First-principles data

When the reaction Ru(C2H5)* → Ru(CH3CH)* + H* on Ru(0001) is calculated with rev-vdW-DF2 (remark: this method missed its lab check), the transition-state energy relative to the adsorbed reactant is 0.42 eV.
We ran r2SCAN+rVV10//rev-vdW-DF2 on the reaction CHCHC* → CHC* + CH* on Si/Ti-terminated C54-TiSi2(131) (axes a < b < c) (remark: the same calculation in rev-vdW-DF2 missed its lab check) and found that its transition-state energy relative to the adsorbed reactant is 1.21 eV.
We ran RPBE//rev-vdW-DF2 on Al(CH3CH(CH2)CH3)* → Al* + CH3CH(CH2)CH3* on Al/Sc-terminated Al3Sc(111) and found that its transition-state energy relative to the adsorbed reactant is 1.35 eV.
When the reaction SiI2N(C(CH3)(NCH3))(CH3)* → Me-amd* + SiI2* on Si-terminated IrSi(011) (axes b < a < c) (Me-amd: N,N'-dimethylacetamidinate) is calculated with RPBE//rev-vdW-DF2, the transition-state energy relative to the adsorbed reactant is 0.73 eV.
When dissociation of adsorbed Ru(OH) into RuO* and H* on Al-terminated RuAl(100) is calculated with rev-vdW-DF2 (remark: this method missed its lab check), the transition-state energy relative to the adsorbed reactant is 1.03 eV.
We ran r2SCAN+rVV10//rev-vdW-DF2 on CH2C(CH2)NCCHN dissociation into CH2C(CH2)NC and HCN on the Ni-terminated (100) surface of δ-Ni2Si (lattice axes b < a < c) (remark: the same calculation in rev-vdW-DF2 missed its lab check) and found that its transition-state energy relative to the adsorbed reactant is 1.18 eV.
We ran r2SCAN+rVV10//rev-vdW-DF2 on the reaction CH3CH(CH3)CH3* → CH3C(CH3)CH3* + H* on Si-terminated tetragonal WSi2(112) (remark: the same calculation in rev-vdW-DF2 missed its lab check) and found that its transition-state energy relative to the adsorbed reactant is 1.32 eV and its transition-state energy relative to the gas-phase reactant is 0.92 eV.
When cyclo[CH(SiH)CHCHCHCH](ads) → C5H5(ads) + SiH(ads) over Si-terminated Mo3Si (110) is calculated with rev-vdW-DF2 (remark: this method missed its lab check), the transition-state energy relative to the adsorbed reactant is 0.50 eV.
We ran r2SCAN+rVV10//rev-vdW-DF2 on the surface reaction CH3CH2CH2* → CH3CH2CH* + H* on the Al-terminated γ-TiAl(110) surface (remark: the same calculation in rev-vdW-DF2 missed its lab check; the slab's lower magnetic state isn't used) and found that its transition-state energy relative to the adsorbed reactant is 0.67 eV.
When CH3NCHO* → CH3NCO* + H* on Cu(111) is calculated with RPBE//rev-vdW-DF2, the transition-state energy relative to the adsorbed reactant is 1.40 eV.
When Rh(CH2CHCH2)3* → Rh(CH2CHCH2)2(CH2CHCH)* + H* on Rh(111) is calculated with rev-vdW-DF2 (remark: this method missed its lab check; it probably has a faster way to split), the transition-state energy relative to the adsorbed reactant is 0.60 eV and the transition-state energy relative to the gas-phase reactant is -0.69 eV.
When CCC(C)O* → CCO* + C2* on Mo(321) is calculated with optB88-vdW//rev-vdW-DF2 (remark: the same calculation in rev-vdW-DF2 missed its lab check), the transition-state energy relative to the adsorbed reactant is 0.28 eV.